DFT results

With r²SCAN, we obtain for a S atom occupying an I lattice site (next to 6 Ca) in SrCaNI (P-6m2, no. 187) (1 in 8) a ΔE_sub of 0.9 eV.

Calculations on a Sr atom occupying a La lattice site (site 1 of 2) in lanthanum aluminum germanide (P63/mmc, no. 194) (1 in 12) with r2SCAN+SOC yield a ΔE_sub of 0.7 eV.

With r2SCAN+D3(BJ), we obtain for Cd substituting for Bi in skippenite (Bi2Se2Te) (R-3m) (1 in 14) a ΔE_sub of 0.3 eV.

With LAK, we obtain for a Sn atom occupying an In lattice site in Ag4InBi (F-43m, no. 216) (1 in 4) (remark: doubtful: it includes the strain energy of another functional's geometry) a ΔE_sub of 0.4 eV.

With HSE06+D3(BJ), we obtain for I substituting for S (site 6 of 7) in W4S7Te (Pm) (1 in 28) a ΔE_sub of 2.7 eV.

With LDA, we obtain for Li substituting for Zn in CaZnSi (P63/mmc) (1 in 8) (remark: doubtful: it includes the strain energy of another functional's geometry) a ΔE_sub of 0.4 eV.

Calculations on a Zn atom occupying a Pd lattice site (next to 10 Pd and 2 V) in VPd8 (I4/mmm, no. 139) (1 in 24) with MACE-MPA-0 (machine-learned potential) yield a ΔE_sub of -1.1 eV.

With GGA-PBEsol, we obtain for a N atom occupying a C lattice site (site 2 of 2) in Si4C3Ge (Pmm2, no. 25) (1 in 12) a ΔE_sub of -1.5 eV.

Calculations on a Zn atom occupying an Al lattice site (next to 10 Al and 2 Ni) in nickel trialuminide (Pmmm, no. 47) (1 in 24) with optB88-vdW (remark: doubtful: it includes the strain energy of another functional's geometry) yield a ΔE_sub of 0.1 eV.

Calculations on a Re atom occupying a vanadium lattice site in CV2 (P-3m1, no. 164) (1 in 18) with BEEF-vdW (remark: doubtful: it includes the strain energy of another functional's geometry) yield a ΔE_sub of 0.4 eV.

Calculations on a Sc atom occupying a Hf lattice site in half-Heusler HfRhAs (1 in 8) with r²SCAN yield a ΔE_sub of 0.0 eV.

Calculations on a Fe atom occupying a Mn lattice site in MnGaGe (P4/nmm, no. 129) (1 in 8) with HSE06 (remark: doubtful: it includes the strain energy of another functional's geometry) yield a ΔE_sub of -0.1 eV.

With HSE06, we obtain for La substituting for Ba (site 2 of 2) in Ba3ScNb2O9 (P-3m1) (1 in 6) a ΔE_sub of 0.3 eV.

With r²SCAN, we obtain for Ni substituting for Al in AgZn2AlSe4 (I-42m) (1 in 5) a ΔE_sub of 2.7 eV.

Calculations on a Pb atom occupying a Ga lattice site (site 2 of 2) in BaGa4O7 (Pmn21, no. 31) (1 in 16) with AM05 (remark: doubtful: it includes the strain energy of another functional's geometry) yield a ΔE_sub of 3.6 eV.

With MS1, we obtain for an In atom occupying a Ga lattice site (site 1 of 2) in Ga3AlSb4 (P-4m2, no. 115) (1 in 12) (remark: doubtful: it includes the strain energy of another functional's geometry) a ΔE_sub of 0.2 eV.